Computed values

[HSE06 hybrid DFT] 4H-carborundum, defect pair of a Ti-for-Si substitution and a missing C atom, hexagonal C site plus cubic (k) Si site, M(q = +1) = 1 μ_B, M(q = 0) = 0 μ_B (remark: the spin is unsure; such barriers missed their lab check, and real ones can be far lower): Marcus barrier for electron capture in charge state +1 = 0.98 eV, classical hole-capture energy barrier from the crossing of the configuration-coordinate curves, initial charge 0 = 0.47 eV, E_b (Marcus), hole capture, q = 0 = 0.43 eV
[r2SCAN meta-GGA] monoclinic HfO2 in P21/c, N on O's site, on the O site with 3 Hf neighbours at a mean 2.08 Å, net spin 1 μB at charge +6 and 0 μB at charge +5, in a metastable form at charge +5 (remark: it has rearranged away from the named sites; an unsure charge correction; one charge would lose its carrier to a band; the host also self-traps holes; from an extrapolated curve; such barriers missed their lab check, and real ones can be far lower): E_b (Marcus), hole capture, q = +5 = 0.61 eV